Simulation summary

crystal  symmetry  case  functional  remark  result  experiment
Ru4RhPt3  P4mm  (110) surface, 3.8 Å film  DFT-LDA  -  theoretical band gap 0.00 eV  -
Mg3HfTi2N6  C2/m  neutral N interstitial, 48-atom cell, from the pure elements  DFT-LDA  doubtful: it includes the strain energy of another functional's geometry  formation enthalpy 2.67 eV  -
half-Heusler BiHoPd  -  -  HSE06 hybrid DFT  -  theoretical band gap 0.00 eV  -
La2Au3Ag  Fmmm  Cd substituting for Au (site 1 of 2), 1 in 18  SG4  -  D(E) averaged from about 0.4 eV below to about 0.4 eV above EF 0.736 states/eV per atom  -
C15 Cr2Nb  Fd-3m, #227  Sb at the Nb position, 1 in 8  r2SCAN meta-GGA  -  D(E) averaged from about 0.4 eV below to about 0.4 eV above EF 0.907 states/eV per atom  -
C3Nb5W  P3m1, #156  Zr at the W position, 1 in 4  r2SCAN+SOC  -  energy of substitution -0.99 eV  -
FeCuAl  P4/nmm  (100) surface, 7.3 Å film  rVV10  -  magnetization M 0.78 μB per atom  -
Hf6N7Ti  R-3, #148  neutral Hf vacancy, 28-atom cell, from the pure elements  r2SCAN meta-GGA  doubtful  formation enthalpy 1.29 eV  -
BaMgN4  C2, #5  -  GGA-PBEsol  -  D(E) averaged from about 0.4 eV below to about 0.4 eV above EF 0.522 states/eV per atom  -
Au(311) slab  Im-3m, #229  12.2 Å film  DFT-LDA  doubtful: it includes the strain energy of another functional's geometry  E_surf 1.09 J/m2  Au (Fm-3m): mean surface energy = 1.37 J/m² (measurement temperature uncertain)
CuGdO3(100) slab  Pnma, #62  6.2 Å film  HSE06 hybrid DFT  -  theoretical band gap 1.52 eV  -
CaCl6CsMn  C2, #5  -  N12  -  theoretical band gap 0.59 eV  -